Q: What does r²SCAN give for Ir6BeZnGa4 in P4mm?
A: The V/N is 13 Å³/atom.

Q: What does r2SCAN+rVV10 give for In1 Rh3 S3 Te2 in P2_12_12_1?
A: The E_form is -0.5 eV per atom.

Task: estimate the r²SCAN result for ScZr2Pd2 intermetallic in I4/mmm.
Answer: modulus of elasticity in shear 43 GPa

Q: What does the study of doping limits (r2SCAN+rVV10, against HSE06's band edges) give for Os1 P1 Sb1 in P2_1/c?
A: The lowest Fermi level attainable by p-type doping, referenced to the VBM is -0.45 eV and the n-type pinning energy below the CBM is -0.14 eV.

Q: What does r2SCAN+rVV10 give for InW2N3 in P-6m2?
A: The calculated energy gap is 0.0 eV.

Q: What does r²SCAN give for the bismuth titanium oxide Bi4Ti3O12 in I-43d?
A: The Wulff-shape surface energy Σγ_hkl A_hkl/ΣA_hkl is 0.75 J m-2, the Wulff shape flatness is 1, the Wulff shape elongation is 1 and the 5 nm particle formation energy is -2.155 eV per atom.

Task: estimate the r²SCAN result for C2 Ge1 Nb2 Ta1 in P6_3/mmc (treated as non-magnetic).
Answer: crystal density 9.71 g/cm³, cohesive energy (E_coh) 7.24 eV per atom and total density of states (TDOS) at E_F 0.409 per eV per atom

Q: What does r2SCAN+rVV10 give for the (310) surface of Cs in Im-3m?
A: The surface formation energy is 0.1 J m-2.

Q: What does r2SCAN+U+rVV10 give for LiTiV2F15 in P21?
A: The bulk modulus K is 25 GPa.

Task: estimate the r²SCAN result for the zirconium cadmium boride Zr5Cd2B8 in P-3m1.
Answer: V/N 13 Å³/atom

Q: What does r2SCAN+rVV10 give for Ba5O4F2 in P-3m1?
A: The E_form is -3.2 eV per atom.

Task: estimate the r²SCAN result for Cu1 P3 Si2 in Cc.
Answer: lowest antisite pair formation energy 1.47 eV

Q: What does r²SCAN give for delafossite AgScO2?
A: The bulk modulus K is 137 GPa.

Task: estimate the r²SCAN result for K5Na24Cu intermetallic in I-42m.
Answer: V/N 42 Å³/atom

Task: estimate the r²SCAN result for the zirconium titanium niobium nitride ZrTiNb2N5 in Cm.
Answer: V/N 11 Å³/atom

Task: estimate the r²SCAN result for the titanium vanadium oxide TiV2O4 in P1 (remark: the magnetic order is undecided).
Answer: largest site-resolved magnetic moment 1.74 Bohr magnetons, μ_0M_s 0.11 T, unsigned degree of spin polarisation at E_F 100 % and lowest energy among non-FM spin configurations, referenced to FM -69 meV per magnetic atom